Simulation summary

r²SCAN+rVV10 run on a-Y2O3, reaction Y-O + HCl → Y-Cl + H-O of one molecule with one Y-O bond, at one 2.19 Å bond picked for a low transition state, with the attacked Y bonded to 6 O, and the leaving O to 3 Y at angles of 113° and 124° to the bond, in the product (remark: a learned potential made the glass; other bonds change too; the molecule falls apart with no barrier; the attacked bond doesn't fully break) finished: distance from the attacked Y to the leaving O = 2.39 Å, distance from the attacked Y to the molecule's Cl = 2.81 Å, distance from the molecule's Cl to the transferred H = 2.27 Å, distance from the leaving O to the transferred H = 0.98 Å
PBEsol on r²SCAN geometries run on HfB2 (P6/mmm), Rh solute, rich limits set by the pure elements or spontaneous vacancies, ignoring other compounds (remark: the same calculation in r2SCAN missed its lab check; may not be converged with the cell's size; this route is in doubt) finished: equilibrium activation energy of diffusion by Hf vacancies, from its most stable site (Hf-rich) = 11.71 eV, equilibrium activation energy of diffusion by Hf vacancies, from its most stable site (B-rich) = 6.55 eV
optB88-vdW//rev-vdW-DF2 run on the reaction ScCp3* → Sc(cyclo[CCHCHCHCH])Cp2* + H* on Al/Sc-terminated Al3Sc(111) precovered with 15.3 Al per nm², 2.03 nm² cell (remark: the same calculation in rev-vdW-DF2 missed its lab check on clean surfaces' barriers; the surface itself rearranges; the barrier may be too high, as the path starts above the reactants' lowest state; a lower path, on which other bonds change too, may exist; the barrier may be too low, as DFT didn't follow the whole path) finished: activation barrier from the adsorbed reactant = 1.03 eV
HSE06 run on alpha-NbO2, Mn_i center (remark: this charge state isn't settled) finished: distance from the Mn atom to its nearest neighbour, O (charge +7) = 1.99 Å, distance from the Mn atom to its nearest neighbour, O (charge +1) = 1.94 Å
RPBE on rescaled rev-vdW-DF2 geometries run on Pd in place of one Si atom 2.7 Å below the Si-terminated hexagonal MoSi2(10-11) surface (remark: the same calculation in rev-vdW-DF2 missed its lab check on pure metals) finished: substitution energy (Pd taken from solid Pd, Si returned to solid Si) = 1.05 eV, segregation energy (from the like site 4.5 Å deep, negative if this site is favored) = -0.34 eV
DD-PBE0 on HSE06 geometries run on rocksalt MgO, nearest-neighbor B_Mg–Li_Mg pair, charge -1, spin 1/2, about Cs symmetry, nucleus: O with 1 B at 1.58 Å and 5 Mg at 2.08 to 2.36 Å, 1.58 Å from the atom with the most spin finished: isotropic ¹⁷O hyperfine coupling a = -64.6 MHz, axial ¹⁷O hyperfine coupling b (A∥ = a + 2b) = -5.83 MHz, quadrupole coupling eQVzz/h of ¹⁷O = -4.41 MHz, net spin on the atom (in its Voronoi cell) = 0.043 electrons
ωB97M-V//ωB97X-D3(BJ) run on gas-phase protolytic ligand exchange between NbBr5 and (CH3)2NNH2 forming Nb(CH3N(CH3)NH)Br4 and HBr (remark: this method missed its lab check on activation energies) finished: activation enthalpy at 298 K (from separated reactants, singlet path) = -18.8 kJ/mol
HSE06 ΔSCF on r²SCAN+rVV10 geometries run on low-cristobalite SiO2 (101) facet terminated by single silanols at 4.9/nm², surface O atom (bonded to Si, and to V of the adsorbate; 0.4 Å below the adsorbate-free surface's top heavy atom) beside the adsorbed product of the step O-VO(OiPr)2* + H → O-VO(OiPr)(OCMe2)* + H2 (earlier: VO(OiPr)3 binds at O-H and loses OiPr as iPrOH), coverage 0.61 per nm² (remark: its lab check passed, but had no case like this; the product may have lower forms) finished: core-level O 1s binding energy (from the vacuum level of the adsorbate-free surface, calibrated to one measured line) = 536.06 eV, core-level O 1s binding-energy shift (relative to the substrate's own line) = -1.89 eV
HISS run on beta-Ga2O3 (C2/m), C on O's site next to a vacancy of O, on the O site with 3 Ga neighbours at a mean 1.91 Å and the O site with 4 Ga neighbours at a mean 2.01 Å, net spin 1 μB at charge +1 and 0 μB at charge 0, in a metastable form at charge 0 (remark: one charge is never the lowest (negative U); the host also self-traps holes; such barriers missed their lab check, and real ones can be far lower) finished: classical capture barrier from the configuration-coordinate curves (hole capture at charge 0) = 1.57 eV, Marcus capture barrier (hole capture at charge 0) = 2.23 eV
HSE06 run on β-Si3N4, Ir_Si center, charge -1, spin 1, about Cs symmetry, nucleus: N with 2 Si at 1.66 to 1.67 Å and 1 Ir at 1.94 Å, 1.94 Å from the atom with the most spin (remark: the ground state is unsure) finished: net p spin on the atom (in its PAW sphere) = 0.110 electrons
RPBE run on single Nb adatom at an A step (with a square microfacet) of Ag(111) (remark: the same calculation in r2SCAN+rVV10 missed its lab check on metal adatoms; the adatom is metastable, as it's lower once it enters or rearranges the surface) finished: adsorption energy at the step's foot, from the free atom (negative if bound) = -2.976 eV
binary-encounter-Bethe (BEB) theory on G0W0 levels//ωB97X-D3(BJ) run on gaseous MoO(OH), name: hydroxooxomolybdenum (remark: not checked against measurements) finished: peak total electron-impact ionization cross section = 9.04 Å², electron energy at the peak of the ionization cross section = 82 eV
r2SCAN run on amorphous indium zinc oxide with an atomic In:Zn ratio of 5:1, O atom (bonded to 3 In; 3.39 Å from the defect) at an O vacancy (charge +2; the missing O was bonded to 1 In and 2 Zn; nearest metals Zn at 2.0 Å, Zn at 2.1 Å, In at 2.3 Å, Zn at 3.2 Å and In at 3.6 Å) (remark: not checked against measurements; a learned potential made the glass; without the cell's charged background, about 0.2 eV higher per unit of positive charge; with the core hole its sign may differ) finished: initial-state O 1s binding-energy shift (relative to its element's mean in the defect-free film) = -0.11 eV, initial-state O 1s binding-energy shift (relative to the same atom without the defect) = 0.22 eV
rev-vdW-DF2 run on SiH2I2/Ta(110), clean surface, coverage 0.81 per nm², reacted: split into SiH (on Ta), H (on Ta) and 2 × I (on Ta), 1 Si-H and 2 I-Si bonds opened finished: shortest bond from adsorbate Si to surface Ta = 2.52 Å
RPBE + harmonic transition-state theory on rescaled rev-vdW-DF2 geometries and vibrations run on outward diffusion of N at the Ru(10-11) surface, the most weakly bound atom of an adsorbed layer of 4.5 N atoms/nm² (3 per cell), with the others left on the surface, from its most stable site up to 2.15 Å deep to that on the surface (remark: not checked against measurements; almost no barrier, so only a formal rate) finished: log10 of the rate constant in s⁻¹ (200 °C) = 13.0, log10 of the rate constant in s⁻¹ (300 °C) = 13.1, log10 of the rate constant in s⁻¹ (400 °C) = 13.1
r²SCAN+rVV10 run on NH2/H-terminated Si(100)-(2×1) (one of each per dimer, all NH2 on the same side of the dimer row), band of the Si-N stretch of NH bonded to Hf and Si (one mode per cell) at the reacting site after the step N-H* + HfCl4 → N-HfCl3* + HCl, 1.2 nm² cell (remark: not checked against measurements; the product may have lower forms) finished: infrared intensity (per cell, field normal to the surface) = 69 km/mol
transition-state theory with Eckart tunneling on r²SCAN-D4//ωB97X-D3(BJ) run on the gas-phase oxidative addition Ru(chd)(CO)2 + H2S → RuH(chd)(SH)(CO)2, chd: 1,3-cyclohexadiene (remark: the same calculation in ωB97M-V missed its lab check on rates; overstated, as the saddle lies below the reactants; may be far slower at low pressure) finished: log10 of the rate constant in cm³ molecule⁻¹ s⁻¹ (100 °C, high-pressure limit) = -10.0, log10 of the rate constant in cm³ molecule⁻¹ s⁻¹ (200 °C, high-pressure limit) = -10.8, log10 of the rate constant in cm³ molecule⁻¹ s⁻¹ (300 °C, high-pressure limit) = -11.3, log10 of the rate constant in cm³ molecule⁻¹ s⁻¹ (400 °C, high-pressure limit) = -11.6
r²SCAN on r²SCAN+rVV10 geometries run on amorphous Si2N2O, reaction Si-O + CH3OH → Si-OCH3 + H-O of one molecule with one Si-O bond, at one 1.61 Å bond picked as typical, with the attacked Si bonded to 3 O and 1 N, and the leaving O to 2 Si at an angle of 114° to the bond (remark: barely checked against measurements; a learned potential made the glass; probably about 0.2 eV too low, to judge by coupled cluster on molecules; the attacked bond doesn't fully break) finished: transition-state energy (relative to the free gas and the empty glass) = 4.06 eV, activation barrier (from the molecule's lowest state beside the bond) = 2.07 eV
r²SCAN + one-dimensional multiphonon theory with HSE06 coupling run on 4H-SiC (P6_3mc), nearest-neighbor Mg_Si–Ti_Si pair, on the quasi-cubic site of Si and the quasi-cubic site of Si, net spin 1 μB at charge -1 and 0 μB at charge -2 (remark: from an extrapolated curve; other routes probably dominate; such values missed their lab check badly, and real capture can be far faster) finished: direct multiphonon capture cross-section at 300 K (hole capture at charge -2) = 1.9e-15 cm²
LAK on r²SCAN geometries run on amorphous indium zinc oxide with an atomic In:Zn ratio of 1:5, O atom (bonded to 1 In and 3 Zn; 2.84 Å from the defect) at interstitial H (charge -1; as a hydroxyl; nearest metals Zn at 2.5 Å, Zn at 2.6 Å, Zn at 2.6 Å, Zn at 2.7 Å and In at 2.7 Å) (remark: such values missed their lab check; a learned potential made the glass; it may ionize in a larger cell; metals trap two of the electrons, and in HSE06 such forms are almost never as stable as charge +1; includes a lasting rearrangement of the glass) finished: quadrupole coupling C_Q of ¹⁷O = 2.42 MHz
ωB97M-V/C-PCM//B3LYP-D4 run on aqueous hydrolysis of the germanium model compound Ge(OH)F2-GeH3 at the Ge-Ge bond, 3 further explicit waters, in pure water, associative path (remark: this method missed its lab check; the change with temperature is unreliable; ωB97M-V's barriers for Ge and SiGe are far above those from measured etch rates) finished: log10 of the Eyring rate per bond in s⁻¹ (80 °C, in pure water) = -16.0, log10 of the Eyring rate per bond in s⁻¹ (160 °C, in pure water) = -12.3
rev-vdW-DF2 run on anatase-type TiO2 with a clean exposed (101) plane, ordered monolayer of the carboxylic acid C13H23F3O2 (R-COOH → RCOO* + H*, R = 12,12,12-trifluorododecyl, H* on a surface anion), 3.88 molecules per nm², 3 per cell (remark: protons moved, so the layer isn't quite the equation's product) finished: number of gauche bonds in the tails = 0 per cell, mean number of bonds to the surface = 1.33 per molecule, mean bond length from the molecule's O to the surface's Ti = 2.07 Å
r2SCAN run on low-density non-crystalline InGaZnO4 (mass density 4.75 g/cm³), In atom (bonded to 5 O; 3.94 Å from the defect) at an O vacancy holding one H (charge -1; as H on metal; the missing O was bonded to 2 In, 1 Ga and 1 Zn; nearest metals In at 1.7 Å, Ga at 2.0 Å, In at 2.4 Å, Zn at 2.7 Å and Zn at 3.4 Å) (remark: such values missed their lab check, which had only other elements; a learned potential made the glass; it may ionize in a larger cell; metals trap two of the electrons, and in HSE06 such forms are almost never as stable as charge +1) finished: quadrupole coupling C_Q of ¹¹⁵In = -200 MHz, field-gradient asymmetry η = 0.13
r2SCAN run on TaSi2 (P6222), Sb migration by the vacancy mechanism, on Si's site, paired with a vacancy of Si (remark: not checked against measurements; activation energies built on it missed their lab check) finished: migration barrier (along [1-10]) = 1.26 eV, upper bound on the migration barrier (in all three dimensions) = 1.35 eV, top of the highest hop in which the guest moves (above the lowest guest-vacancy pair) = 0.98 eV